Computed values

PBEsol on HSE06 geometries gives a substitutional Ru impurity at the Ti site (Ru(Ti)) in antiferrodistortive strontium titanate (charge +2, spin 1, about C1 symmetry, nucleus: Ru with 6 O at 1.86 to 1.97 Å, part of the defect and with the most spin) (remark: transition-metal guests' couplings missed their lab check; some of the distortion may be the host's own; the orbital term is left out, and may be large) an isotropic hyperfine coupling constant a_iso for ruthenium-101 of 43.0 MHz and an axial component b of the ¹⁰¹Ru hyperfine tensor (A∥ = A_iso + 2b) of -13.8 MHz. DD-PBE0 on HSE06 geometries gives a substitutional Ru impurity at the Ti site (Ru(Ti)) in rutile (titanium dioxide) (charge +1, spin 3/2, about D2h symmetry, nucleus: Ru with 6 O at 1.92 to 1.96 Å, part of the defect and with the most spin) (remark: transition-metal guests' couplings missed their lab check; the orbital term is left out, and may be large) an isotropic hyperfine coupling constant a_iso for ruthenium-101 of 62.4 MHz and an axial component b of the ¹⁰¹Ru hyperfine tensor (A∥ = A_iso + 2b) of 1.15 MHz.